Simulation summary

PdNiSn (P2$_1$/m) by r²SCAN => volume 15.6 Å³ per atom
V$_5$Ni (Cmmm) by r²SCAN => volume 12.7 Å³ per atom
W$_2$Pd$_3$Pt$_3$ (C222) by SOGGA => volume 14.6 Å³ per atom
Cs$_3$NaS$_2$ (P$\bar{4}$m2) by HSE => volume 40.8 Å³ per atom